{"compound": "Ru(0001), with a quarter layer of O in hcp hollows (2×2)", "system": "surface Ru atom (bonded to 9 Ru, and to O and C of the adsorbate; 1.2 Å below the adsorbate-free surface's top heavy atom; one of 3 alike) beside intact adsorbed tricarbonyl(1,3-cyclohexadiene)ruthenium, coverage 0.99 per nm²", "method": "RPBE ΔSCF on r²SCAN+rVV10 geometries", "remark": "its lab check passed, but had no case like this", "Ru 3d5/2 XPS peak position on a Fermi-referenced binding-energy scale calibrated with one measured line [eV]": 279.84, "Ru 3d5/2 core-level shift with respect to the substrate line [eV]": -0.15}
{"compound": "bare RuAl(110)", "system": "surface Ru atom (bonded to H, 6 Al and 4 Ru, and to 2 C and Pt of the adsorbate; 0.5 Å above the adsorbate-free surface's top heavy atom) beside intact adsorbed Pt(MeCp)Me3, coverage 1.00 per nm²", "method": "RPBE ΔSCF on r²SCAN+rVV10 geometries", "remark": "its lab check passed, but had no case like this; partly dissociated, with a bond stretched by over 18%; its calibration, in a metal, may not carry over; at best metastable, as a reacted form is lower", "Ru 3d5/2 XPS peak position on a Fermi-referenced binding-energy scale calibrated with one measured line [eV]": 279.38}